Simulation summary

- clean Mo(110), MoCl5 adsorbed on a full inhibitor layer of tris(dimethylamino)(methyl)silane (bound by SiMe(NMe2)3 → SiC5H15N2* + C2H6N*; 1.3 per nm²), less one molecule per cell,, 1.54 nm² surface unit cell: r2SCAN+rVV10 d_min(Cl_molecule–Mo_surface) 2.48 angstrom, minimum distance between molybdenum atoms of the molecule and surface molybdenum atoms 2.60 angstrom, elevation of the precursor's Mo above the highest non-hydrogen atom of the undisturbed layer -1.6 angstrom, net charge of the adsorbed molecule by Bader charge analysis -2.06 e